Cu1 N2 Na1 V1 (P4̄m2, no. 115) was studied in DFT (LDA), where its magnetization M equals 0.13 Bohr magnetons per atom.
Within PBE0@PBE, CaHBr (P63/mmc) (on the lattice of CaHI) is found to have a theoretical electronic band gap of 5.06 eV.